Simulation summary

## Si0.5Ge0.5(100)-(2×1), with one H on each dimer atom, Cl atom (in Cl2HMoO; bonded to Mo; one of 2 alike) of reacted MoO2Cl2 (split into Cl2HMoO (with H from the slab, on Ge) and O (on Si)), coverage 0.82 per nm²
HSE06 ΔSCF on r2SCAN+rVV10 geometries results
remark: its lab check passed, but had no case like this; one random arrangement of the alloy; other products may be lower; less sure, as electrons probably drifted into a level that the hole pulls down
core-level Cl 2p3/2 binding energy (from the vacuum level of the adsorbate-free surface, calibrated to one measured line): 203.84 eV

## CH₃O/CoSi(100), Co/Si-terminated surface, periodic surface cell of 1.17 square nanometres
RPBE//rev-vdW-DF2 results
remark: not checked against measurements
mean formation energy per adsorbate (0.9 per nm², against CH4(g), H2O(g) and H2(g)): 0.79 eV
mean formation energy per adsorbate (2.6 per nm², against CH4(g), H2O(g) and H2(g)): 0.88 eV
mean formation energy per adsorbate (5.1 per nm², against CH4(g), H2O(g) and H2(g)): 0.95 eV
mean formation energy per adsorbate (6.0 per nm², against CH4(g), H2O(g) and H2(g)): 1.08 eV